Q: What does DFT-r2SCAN give for V2AlC MAX phase (P63/mmc) (+4.5% uniaxial strain along [1-100], other dimensions held)?
A: The softest optical mode frequency at q = 0 (negative if unstable) is 105.6 cm^-1.